Calculations on [Ni(C3H4N2)(H2O)5]²⁺(aq) (octahedral, triplet, ligand bound by 1 ring N, protonated at ring N; ligand, in any protonation state: pyrazole) with B3LYP-D4/C-PCM with no outer waters yield a highest harmonic frequency of 3825 cm^-1.
With B3LYP-D4/C-PCM with no outer waters, we obtain for aqueous [Sn(C2H3O2)(OH)3(H2O)2] (distorted octahedral, singlet, ligand bound by 1 carboxyl O; ligand, in any protonation state: acetate) a highest harmonic frequency of 3793 cm^-1.
With B3LYP-D4/C-PCM with no outer waters, we obtain for [Cu(C3H6NO3)(H2O)2] (solvent: water) (distorted seesaw, singlet, ligand bound by 1 alcohol OH and 1 amine N, protonated at coordinated alcohol O; ligand, in any protonation state: L-serinate) (remark: a structure keeps a stray imaginary mode) a highest harmonic frequency of 3821 cm^-1.
With B3LYP-D4/C-PCM with no outer waters, we obtain for [Mn(HO2)(H2O)5]²⁺(aq) (octahedral, quintet, ligand bound by 1 O, protonated at O; ligand, in any protonation state: peroxide) (remark: spin-contaminated) a highest harmonic frequency of 3812 cm^-1.